DFT results

Formula & System & Theory & Remark & C_Q(¹⁷O) [MHz] \\
\hline
a-InGaZnO$_4$ (low density, 5.24 g/cc) & O atom (bonded to 1 In and 2 Ga; 3.22 Å from the defect) at an O vacancy (charge 0; the missing O was bonded to 1 Ga and 3 Zn; nearest metals Ga at 1.6 Å, Zn at 1.7 Å, Zn at 2.5 Å, Zn at 2.6 Å and Zn at 3.7 Å) & HSE06 on r2SCAN geometries & such values missed their lab check; a learned potential made the glass & 5.40 \\